Computed values

Crystal, Space group, System, Method, Remark, Surface formation energy [J/m²]
Pt₃Ni₇(110) slab, C2/m, 14.0 Å thick, PBEsol, -, 2.55
SrGaAlS₄(101) slab, P4/nbm, 9.2 Å thick, LAK, doubtful: it includes the strain energy of another functional's geometry, 0.76
TaSnSe₂(112̄0) slab, P6₃/mmc, 6.8 Å thick, rev-vdW-DF2, doubtful: it includes the strain energy of another functional's geometry, 1.00
Li₂RaGeSe₄(100) slab, I4̄2m, 10.5 Å thick, r2SCAN, -, 0.42
CdZn₂STe₂(112̄0) slab, P3m1, 4.2 Å thick, PBEsol+D3(BJ), doubtful: it includes the strain energy of another functional's geometry, 0.53
CoNiCu₆(112̄0) slab, R3m, 5.0 Å thick, PBEsol, -, 2.14
Ti₂Ga₅(100) slab, P4/mbm, 18.1 Å thick, r²SCAN+SOC, doubtful: it includes the strain energy of another functional's geometry, 1.65
Hf₄MoPd₃(110) slab, P4/mmm, 6.9 Å thick, r2SCAN, -, 1.87
Pt4B, R-3m, "(0001) surface, 15.8 Å film", r2SCAN, -, 1.36
Ba₂N (dibarium nitride), R3̄m, "(112̄0) facet, 9.9 Å thick", PET-OMat-S (machine-learned potential), -, 0.21
Ti3FeRh2, P4/mmm, "(110) surface, 6.2 Å film", r2SCAN, -, 2.26
CoNi₂Se₄(001) slab, C2/m, 10.6 Å thick, r2SCAN, -, 0.98